Computed values

DD-PBE0 on HSE06 geometries run on wurtzite GaN, Sb_Ga center, charge +1, spin 1/2, about C3v symmetry, nucleus: Ga with 4 N at 1.94 to 1.98 Å, 7.34 Å from the atom with the most spin finished: quadrupole coupling eQVzz/h of ⁶⁹Ga = 8.84 MHz, net spin on the atom (in its Voronoi cell) = 0.001 electrons
PBEsol on HSE06 geometries run on β-Ga2O3 (C2/m), interstitial O, charge +1, spin 1/2, about C1 symmetry, nucleus: Ga with 4 O at 1.83 to 1.88 Å, 2.84 Å from the atom with the most spin finished: quadrupole coupling eQVzz/h of ⁶⁹Ga = 18.9 MHz, net spin on the atom (in its Voronoi cell) = -0.001 electrons